DFT results

## orthorhombic Ge1 Nb2 Si2 Ta1 Ti3 [No. 46]
PET-OMAD-S (machine-learned potential) results
arithmetic mean of the Voigt and Reuss shear moduli: 77.46 GPa
E_Hill: 200.7 GPa
maximum zone-centre vibrational frequency of the computational cell: 410.9 cm^-1
relative energy E_rel (reference: Amm2 ordering): 0.112 meV/atom
Poisson's ratio (Voigt–Reuss–Hill average): 0.295
polycrystalline longitudinal sound velocity: 5.962 km/s

## cubic Al1 Fe1 Mn1 W1 [No. 216]
MACE-MPA-0 (machine-learned potential) results
arithmetic mean of the Voigt and Reuss shear moduli: 86.78 GPa
E_Hill: 229.8 GPa
elastic constant C11: 300.2 GPa
elastic constant C12: 176.6 GPa
elastic constant C44: 109.0 GPa
Poisson's ratio (Voigt–Reuss–Hill average): 0.324